Computed values

Formula  Case  Method  Remark  Smallest-magnitude principal value of the ²⁵Mg hyperfine tensor [MHz]  Intermediate-magnitude principal value of the ²⁵Mg hyperfine tensor [MHz]  ²⁵Mg principal hyperfine coupling constant of largest magnitude [MHz]
MgO  pair made of the O vacancy and Ti at the Mg position (VO–TiMg), charge +1, spin 1/2, about C2v symmetry, nucleus: Mg with 5 O at 2.06 to 2.10 Å, 4.23 Å from the atom with the most spin  HSE  the isotropic part lacks core polarization  2.95  2.96  3.45